DFT results

We ran WC on Mo3WPt4 (Fmm2) (remark: doubtful: it includes the strain energy of another functional's geometry) and found that its excess enthalpy over a mechanical mixture of Pmma MoPt and Pmma WPt is -2.768 meV atom⁻¹.